Crystal; Case; Functional; Remark; Core-level Zn 2p binding-energy shift (relative to its element's mean in the defect-free film) [eV]
underdense amorphous InGaZnO₄ of density 5.24 g/cm³; "Zn atom (neighbours O at 1.86, 1.93, 2.03 and 2.12 Å; nearest metal Ga at 2.77 Å), undefected host, quenched structure no. 3"; HSE06 ΔSCF on r²SCAN geometries; "not checked against measurements; a learned potential made the glass"; -0.18